- Ga2GeSe5 (Cmcm, No. 63): SevenNet-l3i5 (machine-learned potential) lowest optical phonon frequency at Γ (imaginary shown as negative) -131.9 cm⁻¹
- A15 V3Pb: HSE06 hybrid DFT calculated Eg 0.00 eV [measured: band gap = 0 eV (A15, a metal, no gap)]
- MnFeRhGe (F-43m, No. 216), (111)-plane biaxial strain: -1.6%: DFT (PBEsol) orbital part of the moment on the most strongly magnetic element 0.027 Bohr magnetons, energy relative to the unstrained structure 8.691 meV per atom, mean in-plane stress (negative in compression) -7.098 GPa
- Ga5NAs3Sb (R3m, No. 160): BEEF-vdW average volume per atom 22.9 Å^3/atom
- ZrMoSe2Te2 (P2/m, No. 10): v2-sregTM net spin moment 0.16 μB per atom
- Ti3C2N (Immm, No. 71): AM05 (remark: doubtful: it includes the strain energy of another functional's geometry) ΔHf -1.34 eV per atom
- Be2Zn5S7 (R3m): DFT (PBEsol) direction-averaged hole mass mh (harmonic mean) 0.513 m_e
- LT-TiPtGe: DFT-LDA CBM effective mass 0.51 m_e
- CrAg2 (Cmcm, No. 63): DFT (PBEsol) (remark: not the ground state) average volume per atom 16.3 Å^3/atom
- YGa3Al2N6 (C222, No. 21): PET-OMAD-S (machine-learned potential) lowest optical phonon frequency at Γ (imaginary shown as negative) 139.1 cm⁻¹
- RbMgAgTe2 (Cmme, No. 67): MS2 calculated minimum direct band gap 2.367 eV
- Pb2TiO3F2 (P4/nmm, No. 129): HSE06 hybrid DFT (remark: doubtful: two programs disagree under PBEsol) direction-averaged hole mass mh (harmonic mean) 1.020 m_e
- GdAuAl4Ge2 (R-3m): SevenNet-l3i5 (machine-learned potential) ΔHf -0.46 eV per atom
- In3P2As (I-4m2): r2SCANh calculated Eg 1.10 eV
- TiAu8 (I4/mmm): HSE06 hybrid DFT calculated Eg 0.00 eV
- ordered Ga0.5Al0.5P0.5As0.5 (P3m1, No. 156): DFT (PBEsol) (remark: doubtful) mean clamped-ion dielectric constant 10.49, orientationally averaged refractive index in the long-wavelength limit 3.239
- Zr2B3 (Cmcm, No. 63), -1% uniaxial deformation along [001]: HSE06 hybrid DFT calculated Eg 0.00 eV
- CSe (P213): DD-r2SCANH calculated minimum direct band gap 5.820 eV
- InPO4 (P6222, No. 180): TASK calculated minimum direct band gap 5.527 eV
- RbKBa2P2 (P-4m2): MS-B86bl calculated Eg 1.41 eV
- WAu5 (P-62m, No. 189): EAM (force field) K0 162 GPa
- Ca2AgHgAs2 (P-6m2): r2SCAN-L (remark: doubtful: it includes the strain energy of another functional's geometry) ΔHf -0.62 eV per atom
- Pt2Au (Fd-3m), on the lattice of Pt2Cu: r2SCAN meta-GGA density of states N(E) averaged over approximately EF ± 0.2 eV 0.480 states/eV per atom
- ordered Mg1.5Zn0.5Pd (Cmmm, No. 65): DFT-LDA density of states N(E) averaged over approximately EF ± 0.2 eV 0.329 states/eV per atom
- W6Mo3Cr3C7N5 (P1, No. 1), (001)-plane biaxial strain: +1%: r2SCAN meta-GGA longest W bond length in the first coordination shell 2.260 Å, strain component in the direction normal to (001) -0.453 %
- IrCuO4 (Cmmm, No. 65): DFT-LDA (remark: doubtful) ΔHf -0.94 eV per atom
- Na2AlNiO4 (P2/m, No. 10): MGGAC (remark: not the ground state) net spin moment 0.00 μB per atom
- ZnGaAlS4 (I-4, No. 82), pressure: 0.5 GPa: r2SCAN meta-GGA CBM effective mass 0.29 m_e
- ordered RuCoCuAl0.5Ga0.5 (P4mm, No. 99): r2SCAN meta-GGA (remark: doubtful) average volume per atom 12.3 Å^3/atom
- ordered Cd0.6Hg0.2Zn0.2S (R3m, No. 160): r2SCAN meta-GGA calculated Eg 0.98 eV
- KLiCrO4 (I-4, No. 82): DFT (PBEsol) (remark: doubtful) direction-averaged hole mass mh (harmonic mean) 5.556 m_e
- BaCaSbBr (R-3m, No. 166): LAK CBM effective mass 0.67 m_e